[SevenNet-l3i5 (machine-learned potential)] Br₆LiRu [#148] (remark: not the ground state): lowest optical phonon at the zone centre (negative if imaginary) = 33.58 cm⁻¹
[DFT-PBEsol] Al₂As₄SnZn [#121]: energy of formation = -0.3 eV per atom
[GFN1-xTB (tight binding)] Al₆As₅P [#115] (remark: without LO-TO splitting): top optical phonon = 413 cm⁻¹
[HSE03+SOC] PbGe [Imm2], on the lattice of SnGe: calculated band gap = 0.0 eV
[DFT-r2SCAN] Au2AsPO8 [C2], +2.4% uniaxial strain along [010]: volume = 15 Å³ per atom
[DFT-r2SCAN] ClIrS [#156]: calculated band gap = 1.8 eV
[DFT (LDA)] C₄SiTa₂V [#156]: density of states within about 0.2 eV of the Fermi level = 0.565 states/eV per atom
[HISS] LaNi₂ScSn₂ [#164], at 1 GPa: lowest optical phonon at the zone centre (negative if imaginary) = 96.20 cm⁻¹
[DFT-r2SCAN] Ca8SnGeP2 [I4/mmm], at 1 GPa (remark: without LO-TO splitting): top optical phonon = 231 cm⁻¹
[DFT-HSE06] IrPt₂ [#139]: calculated band gap = 0.0 eV
[DFT-r2SCAN] In3AlN2Sb2 [Pm]: energy of formation = -0.2 eV per atom
[DFT-HSE06] B₂O₃PbS₃Zr [#1]: energy of formation = -1.7 eV per atom